{"formula": "orthorhombic Ag2 Si1 Te3", "sg": "Cmc2_1, No. 36", "xc": "DFT-PBEsol", "hole mass (harmonic mean over directions) [m_e]": 0.461, "shear modulus (Hill average) [GPa]": 15.58, "Young's modulus (Hill average) [GPa]": 42.29, "Poisson's ratio (Hill average)": 0.357, "longitudinal speed of sound in a polycrystal [km/s]": 3.449}
{"formula": "Mo3 Nb1 S4 Se4", "case": "point defect Fe(Mo) (next to 2 S and 4 Se) in a sheet, x_Fe = 16.7%", "xc": "DFT-r2SCAN", "remark": "doubtful: the average over energy may be far from the value at the Fermi level itself, and can even change the other way", "density of states within about 0.4 eV of the Fermi level [states/eV per atom]": 0.237}
{"formula": "rhombohedral Ba3 O9 W2", "sg": "R-3c, No. 167", "case": "point defect Gd(Ba), substitution level 1/6", "xc": "DFT-PBEsol", "substitution energy [eV]": 1.22}
{"formula": "monoclinic Hg1 Te4 Zn3 (010)", "sg": "Cm, No. 8", "case": "6.5 Å slab", "xc": "MACE-MPA-0 (machine-learned potential)", "surface energy [J/m²]": 0.17}
{"formula": "tetragonal Fe3 Ni3 Pt1", "sg": "I4mm, No. 107", "case": "point defect Cu(Ni) (next to 8 Fe and 4 Ni), substitution level 1/15", "xc": "DFT-PBEsol", "lattice constant a [Å]": 2.557, "lattice constant c [Å]": 24.83, "mean distance from the doped site to its 12 nearest neighbours [Å]": 2.521, "change in volume per atom [%]": 0.270}
{"formula": "rock-salt YS", "sg": "Fm-3m", "xc": "DFT (LDA)", "formation energy [eV per atom]": -2.29}
{"formula": "tetragonal Ca3 La1 Pd4", "sg": "P4/mmm, No. 123", "case": "point defect Y(La), substitution level 1/4", "xc": "r²SCAN+SOC", "density of states within about 0.4 eV of the Fermi level [states/eV per atom]": 0.352}
{"formula": "trigonal Al4 As3 Ga2 P3", "sg": "P3m1, No. 156", "case": "point defect Si(Ga) (site 1 of 2), substitution level 1/8", "xc": "DFT-HSE06", "calculated gap between filled and empty levels [eV]": 0.000}
{"formula": "Ba2Pd2SeS3", "sg": "Pm", "xc": "DFT-PBEsol", "formation energy [eV per atom]": -1.26}
{"formula": "Pd9CuIn2", "sg": "P4/mmm", "xc": "HISS", "density of states within about 0.4 eV of the Fermi level [states/eV per atom]": 0.481}
{"formula": "monoclinic C2 Ge13 Sn1", "sg": "Cm, No. 8", "case": "neutral point defect V(Ge) (site 10 of 13), supercell of 48 atoms", "xc": "DFT-PBEsol", "density of states within about 0.4 eV of the Fermi level [states/eV per atom]": 0.181}
{"formula": "hexagonal As1 Mg1 Ru1", "sg": "P-62m, No. 189", "case": "neutral point defect V(Ru), supercell of 54 atoms", "xc": "DFT-HSE06", "density of states within about 0.4 eV of the Fermi level [states/eV per atom]": 0.357}